Simulation summary

Within SOGGA, Pt3Hf2 (Cmcm) (keeping the Ti2Pt3 lattice) is found to have a density of states within about 0.2 eV of the Fermi level of 0.454 states/eV per atom.

Pt2NbLi (P4/mmm) was studied in DFT-PBEsol, where its density of states within about 0.2 eV of the Fermi level equals 0.587 states/eV per atom, its mean Fermi velocity equals 5.751 10⁵ m/s, its shear modulus (Hill average) equals 86.88 GPa, its Young's modulus (Hill average) equals 219.1 GPa, its elastic constant C11 equals 297.4 GPa and its elastic constant C12 equals 100.3 GPa.